{"formula": "TiO2 (10-11) surface", "sg": "P3221, no. 154", "case": "7.8 Å thick", "xc": "LDA", "surface energy σ [J m⁻²]": 0.33, "measured": "TiO2 (rutile, P42/mnm): mean surface energy 2.2 J/m² (surface enthalpy)"}
{"formula": "zinc-blende SiGe", "sg": "F-43m", "case": "(110) surface, 3.9 Å film, hydrogen-capped", "xc": "PBE+D2", "electron affinity (EA) [eV]": 2.82}
{"formula": "As2Te3", "sg": "C2/m, no. 12", "case": "sheet, 3-layer", "xc": "PBE+D3(BJ)", "electron affinity (EA) [eV]": 4.21}
{"formula": "Ba2SrCaTi4O12", "sg": "Imm2", "xc": "rigid-ion Morse (force field)", "remark": "doubtful", "GH [GPa]": 90.32, "VRH Young's modulus [GPa]": 229.5, "maximum zone-centre vibrational frequency of the computational cell [cm⁻¹]": 831.5, "Hill-averaged Poisson ratio": 0.271, "aggregate compressional wave velocity VP [km s⁻¹]": 7.352, "polycrystalline transverse sound velocity [km s⁻¹]": 4.124}
{"formula": "Al3GaP3As", "sg": "Amm2", "xc": "PBE", "calculated VBM–CBM gap [eV]": 1.32}
{"formula": "TaWMo2", "sg": "Fm-3m, no. 225", "xc": "r²SCAN+rVV10", "DOS within ~0.2 eV of EF [states/eV per atom]": 0.426, "mean Fermi speed [10⁵ m/s]": 7.773}
{"formula": "LiLaVO4", "sg": "P4/nmm, no. 129", "xc": "r²SCAN", "remark": "doubtful", "DOS within ~0.4 eV of EF [states/eV per atom]": 0.270, "spin polarisation of the electronic states near the Fermi level [%]": 99.74}
{"formula": "MgS2 (11-20) surface", "sg": "R-3m, no. 166", "case": "9.8 Å thick", "xc": "vdW-DF-cx", "remark": "doubtful: it includes the strain energy of another functional's geometry", "surface energy σ [J m⁻²]": 0.82}
{"formula": "HfZrTaSe6", "sg": "P312", "case": "sheet, 1 layer", "xc": "LDA", "DOS within ~0.2 eV of EF [states/eV per atom]": 0.406}
{"formula": "InGaAl2P4", "sg": "P3m1", "case": "(11-20) surface, 3.9 Å film", "xc": "PBE", "electron affinity (EA) [eV]": 3.61}
{"formula": "Al2PAs", "sg": "R3m, no. 160", "case": "point defect S(As), 1 in every 7 substituted", "xc": "MACE-MPA-0+D3(BJ) (machine-learned potential)", "substitution energy [eV]": -1.19}
{"formula": "InN", "sg": "F-43m, no. 216", "xc": "PBEsol", "formation energy from the elements [eV atom⁻¹]": -0.03, "measured": "InN (P63mc): formation enthalpy -4.8 kcal/mol, or -0.104 eV/atom (298 K)"}